Simulation summary

| Formula | Space group | System | Theory | Result |
|---|---|---|---|---|
| tetragonal BiSr2Cs5Sb2 (100) | I4mm | 9.0 Å film | PBE | mean distance to the nearest neighbour 3.655 Å; shortest distance between two atoms 3.230 Å |
| rhombohedral IrRu (11-20) | R-3m | 5.4 Å film | PBE | mean distance to the nearest neighbour 2.557 Å; distance between the film's outermost nuclei 3.718 Å; shortest distance between two atoms 2.549 Å |
| orthorhombic Ga3Sb2P (010) | Imm2 | 18.7 Å film | r2SCAN | mean distance to the nearest neighbour 2.461 Å; distance between the film's outermost nuclei 17.17 Å; shortest distance between two atoms 2.335 Å |
| hexagonal PdCo (11-20) | P-6m2 | 9.3 Å film | PBEsol | mean distance to the nearest neighbour 2.435 Å; distance between the film's outermost nuclei 8.100 Å; shortest distance between two atoms 2.294 Å |